{"formula": "Fe₆Co₄NiPd", "sg": "I4/mmm, tetragonal", "xc": "LDA (VWN)", "remark": "doubtful: it includes the strain energy of another functional's geometry", "energy of mixing from Fe3Co2Ni and Fe3Co2Pd in the P4/mmm structure [meV/atom]": 5.034}